DFT results

Calculations on Y2Sc6AlInN10 [P1] with DFT-HSE06 (remark: doubtful: it includes the strain energy of another functional's geometry) yield an energy of mixing from YSc3InN5 and YSc3AlN5 in the Cm structure of 5.189 meV/atom.